Calculated properties

Formula; Space group; Theory; Result
K2NaSb; No. 194; r2SCAN with spin–orbit coupling; "valence spin splitting 0.00 meV; valence spin splitting coefficient α 0.00 eV Å; conduction spin splitting 0.00 meV; conduction spin splitting coefficient α 0.00 eV Å"
Ga5Al; No. 11; r2SCAN; formation energy 0.1 eV/atom
C11H11CuN3O8; No. 2; r2SCAN+rVV10; net magnetic moment 0.0 μB/atom
PuH2I3; No. 2; r2SCAN+rVV10; magnetisation 0.28 T
HfTiRh; No. 129; r2SCAN; "unscreened plasma energy of free electrons 3.75 eV; least unscreened plasma energy over polarisations 3.06 eV; lowest plasmon 9.74 eV; sunlight absorbed by an opaque piece 41 %; daylight through a 10 nm film 19 %; width of hyperbolic range 0.00 eV"
Na3VSiO4(BO3); No. 11; r2SCAN+U; "nearest neighbours (B–O) 1.33 Å; nearest neighbours (Si–O) 1.62 Å; nearest neighbours (V–O) 1.83 Å; nearest neighbours (Na–O) 2.23 Å"
CaNi2Zn5; No. 71; r2SCAN; formation energy -0.2 eV/atom
MnAl2Po4; I-42m; HSE06; theoretical band gap 1.1 eV
YAu2ZnAl2; No. 164; r2SCAN; "interband ε2 (0.5 eV) 43; interband ε2 (0.75 eV) 36; interband ε2 (1 eV) 24; interband ε2 (1.25 eV) 21; interband ε2 (1.5 eV) 27; interband ε2 (2 eV) 15"
InAlSnF6; No. 8; r2SCAN+rVV10; volume 15 Å³/atom
KOsBr6; No. 166; r2SCAN+rVV10; "hole mass (in the ab plane) 1.0 m_e; hole mass (along c) 3.1 m_e"
La3Au2; No. 139; r2SCAN; net magnetic moment 0.0 μB/atom
Ti2Co3Sn; P-3m1; r2SCAN; "states at the Fermi level per eV per atom of its element (Ti 3d) 0.45; states at the Fermi level per eV per atom of its element (Co 3d) 0.11; states at the Fermi level per eV per atom of its element (Sn 5s) 0.005; states at the Fermi level per eV per atom of its element (Sn 5p) 0.098"
K4SnCl6; No. 167; r2SCAN+rVV10; "electrons per atom (filled shells, K 3p) 6.0; band centre from the valence band top (filled shells, K 3p) -12.93 eV; electrons per atom (filled shells, Sn 5s) 1.9; band centre from the valence band top (filled shells, Sn 5s) -4.53 eV; electrons per atom (filled shells, Sn 5p) 1.4; electrons per atom (filled shells, Cl 3p) 5.7"
AgAu4Sn; No. 12; r2SCAN; elastic constant (C46) -5.7 GPa
Mn7(HPO4)4(PO4)2; No. 2; HSE06; theoretical band gap 4.8 eV